{"compound": "ZrHfBa₂O₆", "space_group": "P4/mmm", "system": "-2.4% biaxial (110) strain at constant perpendicular cell length", "method": "LDA", "calculated electronic band gap [eV]": 3.27}
{"compound": "ordered Cd₀.₅Zn₀.₅Te", "space_group": "R3m", "method": "GW (G0W0@PBE)", "calculated electronic band gap [eV]": 1.61}
{"compound": "CuYLaS₄", "space_group": "I4mm", "system": "pressure: 15 GPa", "method": "LDA", "calculated electronic band gap [eV]": 0.00}
{"compound": "tungsten disulfide", "space_group": "P6₃/mmc", "system": "uniaxial strain ∥ [11̄00]: +4.5%", "method": "LDA+SOC", "calculated electronic band gap [eV]": 0.73, "expt.": "unstrained WS2 (P63/mmc): band gap = 1.4 eV (bulk, indirect)"}